Q: What does LAK on r2SCAN geometries give for a Ga atom (bonded to 4 O at 1.79 to 1.94 Å) in amorphous In-Ga-Zn oxide (In:Ga:Zn = 1:2:1) (defect-free, quenched sample 4) (remark: such values missed their lab check; a learned potential made the glass; the sign means little, as η is near 1)?
A: The quadrupole coupling C_Q of ⁷¹Ga is -19.8 MHz.

Task: estimate the ωB97M(2) with measured sublimation enthalpies and rev-vdW-DF2's formation energy of the solid result for the reaction 2 Ni(tmeda)Cl2(g) + 8 SiHCl3(g) → Ni2Si(s) + 2 tmeda(g) + 7 SiCl4(g) + 4 H2(g) (tmeda: tetramethylethylenediamine) (remark: the same calculation in ωB97M-V missed its lab check).
Answer: reaction enthalpy at 298 K -1.76 eV